Computed values

1. Ga2Al3As4Sb (Imm2), (010) surface, 6.1 Å film: HISS calculated energy gap 0.70 eV
2. InAl5Sb6 (P3m1), neutral Sb vacancy (site 4 of 6), 48-atom cell, from the pure elements: HSE06 hybrid DFT (remark: doubtful: it includes the strain energy of another functional's geometry) E_f 3.93 eV
3. hexagonal YH3O3(0001) slab (#176), 8.7-Å-thick slab: r2SCAN meta-GGA ionization potential (IP) 5.64 eV
4. Ni3C (#182), Cu at the Ni position, 1 of 18 replaced: r2SCAN meta-GGA unit cell dimension a 4.546 Å, unit cell dimension c 4.290 Å, average of the 2 shortest interatomic distances from the doping site 1.986 Å, relative change in volume per atom 0.598 %
5. Pb4SrSe5 (#71): HSEsol calculated energy gap 1.33 eV
6. Ni3Mn(100) slab (#139), 5.2-Å-thick slab: BEEF-vdW (remark: not the ground state) calculated energy gap 0.00 eV [measured: bulk Ni3Mn (ordered fcc, Pm-3m): band gap = 0 eV (metallic, no gap)]
7. Mn2B (#140), vanadium at the Mn position, 1 of 16 replaced: SOGGA (remark: doubtful: it includes the strain energy of another functional's geometry) energy of substitution -0.25 eV
8. Tl2Sn2S3 (C2/c): HSE06 hybrid DFT calculated largest gap near E_F 1.276 eV, calculated gap between the highest occupied and lowest unoccupied levels 1.276 eV
9. SnMnSr4O8 (#123): r2SCAN meta-GGA (remark: not the ground state) density of states within about 0.4 eV of the Fermi energy 0.337 states/eV per atom, DOS spin polarization near E_F 18.80 %, largest local magnetic moment (spin contribution) 2.639 Bohr magnetons
10. EuI2 (P21/c), (010) surface, 8.1 Å film: HSE06 hybrid DFT largest local magnetic moment (spin contribution) 6.982 Bohr magnetons
11. SiSbTe3 (R-3): PBEsol+D3(BJ) m_h* (harmonic average over directions) 0.263 m_e
12. MnSnAgTe3, film with its surfaces parallel to the (001) planes, slab thickness of about 9 Å, surface indexed in the ordered cell: r2SCAN meta-GGA calculated energy gap 0.00 eV
13. CuCdCa2O4 (#65): r2SCAN meta-GGA E_mix (ref. CaCuO2 and CaCdO2, both P4/mmm) -7.217 meV atom⁻¹
14. InN (F-43m), Zr substituting for In, 3.7% Zr: HSE06 hybrid DFT calculated largest gap near E_F 0.566 eV, calculated gap between the highest occupied and lowest unoccupied levels 0.000 eV [measured: undoped InN (zincblende, F-43m): band gap = 0.61 eV (direct)]
15. Cu4Cd2Ge2SeSTe6 (Cm): r2SCAN meta-GGA formation energy from the elements -0.28 eV atom⁻¹
16. InPt3(0001) slab (#194), 11.5-Å-thick slab: WC (remark: doubtful: it includes the strain energy of another functional's geometry) specific surface energy 1.61 J/m^2